When cubic RuAl (No. 221) is calculated with RPBE on rescaled r2SCAN geometries (remark: not checked against measurements), the bulk ballistic conductance per area at 300 K (along [110]) is 1.33 ×10¹⁵ S/m². When cubic Rh (No. 225) is calculated with RPBE on rescaled r2SCAN geometries (remark: not checked against measurements), the bulk ballistic conductance per area at 300 K (along [100]) is 2.33 ×10¹⁵ S/m². We ran DFT (r2SCAN) on orthorhombic IrSi (No. 62) (remark: not checked against measurements) and found that its bulk ballistic conductance per area at 300 K (along [10-1]) is 0.259 ×10¹⁵ S/m². When cubic Al (No. 225) is calculated with DFT (r2SCAN) (remark: not checked against measurements), the bulk ballistic conductance per area at 300 K (along [001]) is 1.48 ×10¹⁵ S/m².